Computed values

clean TiN(100) slab versus an a-Si$_3$N$_4$ slab with mixed termination (4.3 NH$_2$ + 4.3 NH per nm²), initial uptake of (1-ethyl-1,4-cyclohexadiene)(ethylbenzene)ruthenium after the inhibitor bis(dimethylamino)dimethylsilane (100 Pa; a layer with a one-molecule gap in each cell wherever it stays), precursor partial pressure 10 Pa
functional: transition-state theory on r2SCAN+rVV10 (no better than guessing on published processes)
remark: this method missed its lab check on sticking probabilities; first steps on ideal surfaces, not a film's selectivity; one patch of a glass that a learned potential made; the slab has a lower form; this approach missed its lab check on selectivity; uptake on Si3N4 is rough; uptake on TiN(100) is rough
log10 of the uptake rate on TiN(100) over that on Si$_3$N$_4$ at 250 °C: 13.3
log10 of the uptake rate on TiN(100) over that on Si$_3$N$_4$ at 350 °C: 6.2